SiH3SiHSiH3/C54-TiSi2(111) (Si-terminated, Si precoverage 8.8 nm⁻²), 1.36 nm² cell
functional: rev-vdW-DF2
sum of net atomic Bader charges over the adsorbate: 0.19 e
adsorption-induced work function change: -0.29 eV
highest harmonic wavenumber of the adsorbate: 2160 1/cm

SiH2N(CH3)2 adsorbed on Si-terminated MnP-type RhSi(011) (axes b < a < c)
functional: rev-vdW-DF2
sum of net atomic Bader charges over the adsorbate: 0.10 e
ΔWF on adsorption, 1.58 nm² per adsorbate: -0.71 eV
highest harmonic wavenumber of the adsorbate: 3010 1/cm

adsorbed SiCl2SiCl3 on Si-terminated Mo3Si(110)
functional: rev-vdW-DF2
sum of net atomic Bader charges over the adsorbate: -0.54 e
ΔWF on adsorption, 1.35 nm² per adsorbate: 0.40 eV
highest harmonic wavenumber of the adsorbate: 541 1/cm

SiHMe(OEt)2 adsorbed on α-cristobalite SiO2(101) with 4.9 single silanols per nm², coverage 0.61 per nm², intact
functional: r2SCAN+rVV10
adsorbate charge state from Bader charge analysis (net charge, electron gain negative): 0.06 e
adsorption-induced vacuum level shift: -0.58 eV